Within r2SCAN meta-GGA, an O atom (bonded to 1 In, 2 Ga and 1 Zn; 2.96 Å from the defect) at an O vacancy holding one H (charge -1; as H on metal; the missing O was bonded to 3 In; nearest metals In at 2.1 Å, In at 2.6 Å, In at 2.6 Å, Ga at 2.6 Å and Ga at 3.1 Å) in amorphous 2:1:3 indium-gallium-zinc oxide (remark: not checked against measurements; a learned potential made the glass; the structure isn't a minimum in HSE06; it may ionize in a larger cell; metals trap two of the electrons, and in HSE06 such forms are almost never as stable as charge +1; without the cell's charged background, about 0.2 eV higher per unit of positive charge; with the core hole its sign may differ) is found to have an O 1s binding energy shift in the initial-state approximation, relative to the O mean in the pristine film of 0.20 eV and an initial-state O 1s core-level shift (CLS) from the same atom's binding energy in the pristine structure of -0.10 eV.
An ordered monolayer of the phosphonic acid C8H19O3P (R-PO(OH)2 → RPO3H* + H*, R = octyl, H* on a surface anion) on bare tetragonal SrTiO3(001), SrO-ended (4.95 molecules per nm², 3 per cell) was studied in r2SCAN+rVV10 on rev-vdW-DF2 geometries (remark: this kind of calculation missed its lab check; such changes were mostly too negative), where its change in work function after coating, taken as the vacuum-level step with band bending neglected equals 1.92 eV.
Within r2SCAN meta-GGA, a Be–B defect pair (Be_i–B_Ga) in GaN (charge +2, Cs symmetry, local vibrational mode: the 3rd highest of 13) is found to have a harmonic vibrational frequency shift on substituting ¹⁰B for the defect's ¹¹B of 21.1 1/cm.
Within rev-vdW-DF2//r2SCAN+rVV10, the etch step *Ta + *OH + HI(g) → *Ta-I + H2O(g) (HI turning OH into H2O) on noncrystalline Ta2O5 surface with 4.7 OH per 100 Å² (at a site with one Ta that starts bonded to O at 1.86, O at 1.90, O at 1.93, O at 1.97, O at 2.16 and O at 2.17 Å, 1.27 nm² cell) (remark: not checked against measurements; a higher saddle may lie on the way; one patch of a glass that a learned potential made; the saddle covers only a later part of the step; the saddle covers only part of the step; the surface is metastable, as it has a lower form) is found to have an activation energy of the reverse reaction starting from the adsorbed products of 0.10 eV.
an O vacancy near the Al2O3/Ga-terminated GaAs(001) interface (1.3 Å into the amorphous Al2O3 from interface 2, the lower cation-terminated (001) face of GaAs against Al2O3, at a site bonded to 2 Al + 1 Ga, Fermi level at the VBM of GaAs, against O2 molecules) was studied in HSE06 hybrid DFT (remark: one site in one model; not converged with the cell's size; a lower structure may be missing; not checked against measurements), where its E_form(q = +2) equals 3.01 eV.
Ge incorporated on the Al sublattice (Ge_Al) in Ga3AlP4 (P-43m, cubic) (an ordered alloy) was studied in r2SCAN with HSE06 band edges (remark: this method missed its lab check), where its highest stable defect charge state equals 1 e and its lowest stable charge state equals 0.00 e.
The band of the bend of SiH bonded to Ge and two Si (2 modes per cell) at the reacting site after the step SiH3CH3(g) → SiH2CH3* + H* (at two bonded surface atoms (bare Ge and bare Ge)) on Si(110) covered with hydrogen except at the reacting site (1.3 nm² cell) was studied in r2SCAN+rVV10 (remark: the product may have lower forms), where its ω_harm (intensity-weighted mean) equals 633 1/cm and its harmonic wavenumber after deuteration (H → D) equals 474 1/cm.
the aqueous conversion of [BiBr(H2O)7]²⁺ (dodecahedral, singlet) to [BiBr(H2O)5]²⁺ (pentagonal pyramidal, singlet) (balanced by liquid water) was studied in LC-ωPBE-D3(BJ)/SMD//B3LYP-D4 with no outer waters (remark: not checked against measurements), where its standard Gibbs energy change at 25 °C equals 3.3 kJ mol⁻¹.
Within rev-vdW-DF2, an ordered monolayer of C6H6O (R-OH → RO* + ½ H2, R = phenyl) on bare Ni(111) (4.81 molecules per nm², 2 per cell) (remark: this kind of calculation missed its lab check; such tilts were far too large) is found to have a tail tilt ⟨θ⟩ from the surface normal of 9.5 deg.
Ga on Al's site in NbAl3 (I4/mmm) (the lowest of the inequivalent sites) was studied in optB86b-vdW on r2SCAN geometries (remark: not checked against measurements), where its solution energy of Ga relative to bulk Ga and bulk Al equals 0.07 eV.
A Si atom (bonded to 3 O at 1.61 to 1.67 Å and 1 Si at 2.51 Å; 1.2 Å from the defect's centre; 3.5 Å into the amorphous SiO2 from the electrode's outer plane) at an O vacancy (3.8 Å into the amorphous SiO2 from the electrode's outer plane) in a stack of amorphous SiO2 capacitor with Ru(0001) electrodes and 1.1 excess O atoms per nm² was studied in PBEsol ΔSCF on r2SCAN geometries (remark: atoms' shifts narrowly missed their lab check; one small model of the interface; the shift's zero is unsure by a few tenths of an eV; the frozen core made Si's shifts 12% too large in test molecules), where its Si 2p binding energy minus its average over sites 3 to 5.5 Å from the metal in amorphous SiO2 without the defect equals -1.46 eV, its Si 2p initial-state BE shift relative to the average for atoms between 3 and 5.5 Å from the metal in pristine amorphous SiO2 equals -0.44 eV and its final-state component of the Si 2p CLS vs. the mean line in defect-free a-SiO2 at 3–5.5 Å from the metal equals -1.02 eV.
the gas-phase protolysis MoHCp(CO)3 + N2H4 → MoH(NH2NH)(CO)3 + CpH was studied in ωB97M-V//ωB97X-D3(BJ) (remark: this method missed its lab check on transition metals' reaction enthalpies), where its H(products) − H(reactants) at 298 K equals 159.3 kJ mol⁻¹, its Gibbs free energy of reaction at 100 °C and 1 bar equals 152.5 kJ mol⁻¹, its Gibbs free energy of reaction at 200 °C and 1 bar equals 150.5 kJ mol⁻¹, its Gibbs free energy of reaction at 300 °C and 1 bar equals 148.5 kJ mol⁻¹ and its Gibbs free energy of reaction at 400 °C and 1 bar equals 146.5 kJ mol⁻¹.